adsorbate-free Al (111) facet, surface Al atom (bonded to 9 Al, and to Ga of the adsorbate; 0.1 Å above the adsorbate-free surface's top heavy atom; one of 3 alike) beside reacted GaEt3 (split into C4H10Ga (on Al) and C2H5 (on Al)), coverage 0.91 per nm²; r2SCAN+rVV10 (remark: other products may be lower); lower end of the Al–Al bond-length range 2.78 Å; maximum bond distance r_max(Al–Al) 2.92 Å; Al–Ga bond length to the adsorbate 2.70 Å